First-principles data

Ga<sub>15</sub>N<sub>15</sub>ORu (Cm) / hybrid DFT (HSE06) / calculated E<sub>gap</sub> 1.5 eV
FeGe<sub>2</sub>Mg (Pbam) / DFT (r2SCAN) / volume per atom 16 Å³ per atom
Mg<sub>3</sub>Nb<sub>6</sub>O<sub>11</sub> (0001) (P-3m1) / DFT (r2SCAN) / vacuum work function 3.2 eV
CaPt<sub>10</sub>Sc<sub>8</sub> (I4/m) / DFT (r2SCAN) / shear modulus of elasticity 34 GPa / tensile modulus 92 GPa
AlCa<sub>4</sub>O<sub>8</sub>Ta (P2<sub>1</sub>/c) / DFT (r2SCAN) / volume per atom 12 Å³ per atom
Bi<sub>2</sub>OSr<sub>4</sub> (I4/mmm) / hybrid DFT (HSE06) / calculated E<sub>gap</sub> 1.7 eV
Pb3Nb4O13 (R3m) / DFT (r2SCAN) / density 6.66 g/cm³ / E<sub>hull</sub> (compound itself excluded from the hull) 9 meV atom⁻¹ / atomisation energy per atom 6.03 eV atom⁻¹
C<sub>5</sub>Hf<sub>4</sub>Ti (I4/m) / DFT (r2SCAN) / density 11.31 g/cm³ / E<sub>hull</sub> (compound itself excluded from the hull) 34 meV atom⁻¹ / atomisation energy per atom 7.85 eV atom⁻¹ / DOS(E<sub>F</sub>) 0.12 per eV per atom
AlLaO<sub>12</sub>Ti<sub>3</sub>Zn<sub>3</sub> (R-3) / hybrid DFT (HSE06) / calculated E<sub>gap</sub> 3.2 eV
Cu<sub>7</sub>La<sub>10</sub>O<sub>22</sub> (Cmmm) / r²SCAN+U+rVV10 / maximum local magnetic moment 0.61 Bohr magnetons / volume magnetization μ<sub>0M</sub> 0.00 T / magnetic energy difference ΔE = E<sub>other</sub> − E<sub>FM</sub> (lowest-energy other order) -127 meV per magnetic atom
MnBi₅GdGe₅Te₁₅ (No. 8) / r²SCAN+rVV10 (remark: the magnetic order is undecided) / maximum local magnetic moment 7.06 Bohr magnetons / volume magnetization μ<sub>0M</sub> 0.17 T / magnetic energy difference ΔE = E<sub>other</sub> − E<sub>FM</sub> (lowest-energy other order) 0.0 meV per magnetic atom
AlCoLu (Pnma) / DFT (r2SCAN) / E<sub>form</sub> -0.4 eV atom⁻¹